compound & symmetry & system & theory & remark & result \\
\hline
C15 Laves phase BaPd2 & Fd-3m & neutral O interstitial, 24-atom cell & r2SCAN+rVV10 & - & DOS within ~0.4 eV of E$_{F}$ 0.308 states/eV per atom \\
NiCuAl & Imm2 & V$_\text{Al}^{0}$, supercell size: 27 atoms & AM05 & - & DOS within ~0.4 eV of E$_{F}$ 0.447 states/eV per atom \\
NbW$_{2}$C$_{2}$N & P3m1 & P$_\text{N}$, substituted fraction x = 1/4 & BLYP & - & DOS within ~0.4 eV of E$_{F}$ 0.200 states/eV per atom \\
WRu$_{3}$O$_{8}$ & R$\bar{3}$ & F$_\text{O}$ (next to 3 Ru), doped with 6.25% fluorine & DFT (PBE) & - & DOS within ~0.4 eV of E$_{F}$ 0.583 states/eV per atom \\
Lu$_{2}$LaYB$_{16}$ & Pm & - & DFT-LDA & - & DOS within ~0.4 eV of E$_{F}$ 0.116 states/eV per atom \\
La$_{2}$BC$_{3}$ & Amm2 & - & r2SCAN+SOC & - & DOS within ~0.4 eV of E$_{F}$ 0.231 states/eV per atom \\
Mn$_{2}$AlB$_{2}$ MAB phase & Cmmm & Pb$_\text{Al}$, doped with 10% lead & RPBE & - & DOS within ~0.4 eV of E$_{F}$ 0.564 states/eV per atom; DOS spin polarization near E$_{F}$ 15.19 %; total magnetic moment per cell 8.268 Bohr magnetons; maximum spin magnetic moment on a single atom 0.580 Bohr magnetons \\
CoZn$_{3}$O$_{4}$ & Pm & - & DFT (PBEsol) & doubtful & DOS within ~0.4 eV of E$_{F}$ 0.155 states/eV per atom \\
sudovikovite (PtSe$_{2}$) & - & Li$_\text{i}^{0}$, 27-atom supercell at +2.4% (0001) epitaxial strain & optB88-vdW & - & DOS within ~0.4 eV of E$_{F}$ 0.298 states/eV per atom \\
TiMoN$_{2}$ & P$\bar{6}$m2 & Sb$_\text{Mo}$, doped with 25% antimony & DFT (PBEsol) & - & DOS within ~0.4 eV of E$_{F}$ 0.418 states/eV per atom \\
ordered PdSi$_{0.5}$Ge$_{0.5}$ & Pmc2$_{1}$ & - & r2SCAN meta-GGA & - & DOS within ~0.4 eV of E$_{F}$ 0.256 states/eV per atom \\
Ni3S4 & Fd-3m & neutral Ni vacancy (6-fold site), 28-atom cell & optB86b-vdW & - & DOS within ~0.4 eV of E$_{F}$ 0.588 states/eV per atom \\
ZrTi$_{2}$N$_{3}$ & P$\bar{3}$m1 & H$_\text{i}^{0}$, supercell size: 24 atoms & DFT (PBE) & - & DOS within ~0.4 eV of E$_{F}$ 0.376 states/eV per atom \\
rock-salt TiN & - & Cl$_\text{N}$, substituted fraction x = 1/16 & PW91 & - & DOS within ~0.4 eV of E$_{F}$ 0.408 states/eV per atom \\
Ti3Co3Ge2Si & P3 & Al substituting for Ge (next to 6 Co and 3 Ti), 1 in 6 & rSCAN & - & DOS within ~0.4 eV of E$_{F}$ 0.669 states/eV per atom \\
TaNb$_{6}$C$_{7}$ & R$\bar{3}$m & Bi$_\text{Nb}$ (site 1 of 3), doped with 16.7% bismuth & optB88-vdW & doubtful: the average over energy may be far from the value at the Fermi level itself, and can even change the other way & DOS within ~0.4 eV of E$_{F}$ 0.351 states/eV per atom \\
Mg$_{16}$In$_{2}$Al$_{3}$Sn$_{3}$ & C2 & close dopant pair & DFT (PBE) & - & DOS within ~0.4 eV of E$_{F}$ 0.420 states/eV per atom; pairwise interaction energy ΔE$_{int}$ (positive = repulsive) 0.043 eV \\
MnFe$_{2}$Ni$_{9}$ & P4/mmm & Co$_\text{Ni}$ (site 1 of 4), doped with 5.56% cobalt & DFT (PBEsol) & - & DOS within ~0.4 eV of E$_{F}$ 0.865 states/eV per atom; DOS spin polarization near E$_{F}$ -30.44 %; total magnetic moment per cell 29.25 Bohr magnetons; maximum spin magnetic moment on a single atom 3.145 Bohr magnetons \\
NbC & I4/mmm & N$_\text{C}$, 1-in-16 doping, with +1.6% equibiaxial strain parallel to (001) & LAK & - & DOS within ~0.4 eV of E$_{F}$ 0.341 states/eV per atom \\
ZrSi2-type HfGe$_{2}$ & - & Bi$_\text{Ge}$ (6-fold site), doped with 5% bismuth & optB86b-vdW & - & DOS within ~0.4 eV of E$_{F}$ 0.323 states/eV per atom \\
YAuSn & P6$_{3}$mc & Cd$_\text{Au}$, doped with 8.33% cadmium & r2SCAN meta-GGA & - & DOS within ~0.4 eV of E$_{F}$ 0.251 states/eV per atom \\
MgAl$_{3}$B$_{8}$ & P6/mmm & V$_\text{Al}^{0}$ (site 2 of 2), supercell size: 48 atoms & SCAN & - & DOS within ~0.4 eV of E$_{F}$ 0.097 states/eV per atom \\
MnFeNi & P3m1 & - & r2SCAN meta-GGA & - & DOS within ~0.4 eV of E$_{F}$ 1.341 states/eV per atom \\
hcp Y & - & - & SCAN & - & DOS within ~0.4 eV of E$_{F}$ 1.579 states/eV per atom \\
Co$_{2}$NiSi$_{6}$ & P$\bar{3}$m1 & In$_\text{Si}$ (next to 1 Co and 3 Ni), doped with 16.7% indium & PBE+SOC & - & DOS within ~0.4 eV of E$_{F}$ 0.346 states/eV per atom \\
Zr2TaNbN4 & P-6m2 & - & DFT (PBE) & - & DOS within ~0.4 eV of E$_{F}$ 0.381 states/eV per atom \\
VW2NbS8 & Pmm2 & - & vdW-DF & - & DOS within ~0.4 eV of E$_{F}$ 0.288 states/eV per atom; DOS spin polarization near E$_{F}$ -15.69 %; maximum spin magnetic moment on a single atom 0.980 Bohr magnetons \\
TiNbGe$_{2}$ & Amm2 & Ag$_\text{Ti}$, doped with 11.1% silver & r2SCAN meta-GGA & - & DOS within ~0.4 eV of E$_{F}$ 0.560 states/eV per atom \\
shandite-type Ni$_{3}$Pb$_{2}$Se$_{2}$ & R$\bar{3}$m & Ga$_\text{Pb}$ (8-fold site), doped with 12.5% gallium & MS2 & doubtful & DOS within ~0.4 eV of E$_{F}$ 0.506 states/eV per atom \\
LaB$_{6}$ & Pm$\bar{3}$m & Al$_\text{B}$, substituted fraction x = 1/24 & PBE+D4 & - & DOS within ~0.4 eV of E$_{F}$ 0.138 states/eV per atom \\
SnSi$_{2}$ & P3m1 & V$_\text{Sn}^{0}$ (site 2 of 4), supercell size: 36 atoms & DFT (PBEsol) & - & DOS within ~0.4 eV of E$_{F}$ 0.226 states/eV per atom \\
Se & Cmmm & - & DFT (PBE) & - & DOS within ~0.4 eV of E$_{F}$ 0.549 states/eV per atom \\